vanadium aluminum carbide (V2AlC) (P6_3/mmc, no. 194), interstitial osmium; DFT (r2SCAN); μ(Os) 0 μB; relaxation volume 17.3 Å3; minimum Os-Al distance 2.26 Å; minimum Os-V distance 2.48 Å